{"formula": "VMoSe₃Te", "sg": "P3m1", "case": "at the lattice parameters of WMoSe₃Te", "xc": "PBE+D3(BJ)", "magnetization M [μB/atom]": 0.1}
{"formula": "LaLi2In", "sg": "Fm-3m", "case": "at 2 GPa", "xc": "PET-OMat-S (machine-learned potential)", "cell volume per atom [Å^3/atom]": 21}
{"formula": "Ni₄GeSi", "sg": "Pmmn", "xc": "DFT-r2SCAN", "cell volume per atom [Å^3/atom]": 11}
{"formula": "Fe3Co3Si2", "sg": "R3m", "case": "-1% biaxial strain in the (0001) plane", "xc": "MACE-MPA-0 (machine-learned potential)", "cell volume per atom [Å^3/atom]": 11}
{"formula": "Al₄As₃Sb", "sg": "R3m", "case": "(101̄0) biaxial strain, ε = +1.2%", "xc": "DFT-PBEsol", "hole conductivity effective mass (directional harmonic mean) [m0]": 0.237, "strain energy [meV per atom]": 2.811, "mean in-plane stress (negative in compression) [GPa]": 1.543}
{"formula": "BaSr₂Ti₃O₉", "sg": "P4/mmm", "case": "(001) biaxial strain, ε_∥ = +1.6%, ε_⊥ = 0", "xc": "WC", "calculated band-gap energy [eV]": 1.7}
{"formula": "chromium orthoniobate", "sg": "Cmmm", "xc": "DFT-PBE", "remark": "doubtful: it includes the strain energy of another functional's geometry", "formation energy [eV atom⁻¹]": -2.3}
{"formula": "zinc-blende copper monobromide", "case": "initial symmetry I4̄m2", "xc": "DFT-r2SCAN", "remark": "doubtful: it includes the strain energy of another functional's geometry", "relative energy E_rel (reference: P63/mmc structure) [meV per atom]": -56.47}
{"formula": "As2O3", "sg": "Fdd2", "xc": "PBE+D4", "remark": "doubtful", "effective mass of electrons [m0]": 1.26}
{"formula": "HfWTi₂O₈", "sg": "Cm", "case": "+3% [010] uniaxial strain", "xc": "MACE-MPA-0 (machine-learned potential)", "cell volume per atom [Å^3/atom]": 14}
{"formula": "GaAlPSb", "sg": "Pmm2", "case": "+2.25% shear strain between [010] and [001]", "xc": "DFT-PBEsol", "remark": "doubtful: the gap is so narrow that the bands may be inverted", "effective mass of electrons [m0]": 0.15}
{"formula": "NbMoN2", "sg": "P-3m1", "xc": "PW91", "density of states within about 0.2 eV of the Fermi energy [states/eV per atom]": 0.447}
{"formula": "vacancy-ordered double perovskite rubidium hexachlorotellurate(IV)", "sg": "Fm3̄m", "case": "(001) biaxial strain, ε_∥ = -3.6%, ε_⊥ = 0", "xc": "DFT (LDA)", "effective mass of electrons [m0]": 0.40}
{"formula": "Co5SbO8", "sg": "R-3m", "xc": "PBE+U", "length of lattice vector a [Å]": 5.985, "length of lattice vector c [Å]": 15.22}
{"formula": "Al₈P₅As₃", "sg": "Pm", "xc": "GFN1-xTB (tight binding)", "frequency of the lowest Γ-point optical mode (negative values denote imaginary frequencies) [cm^-1]": 54.26}
{"formula": "PbMgS₂", "sg": "P6̄m2", "xc": "rVV10", "remark": "doubtful", "density of states within about 0.2 eV of the Fermi energy [states/eV per atom]": 0.240}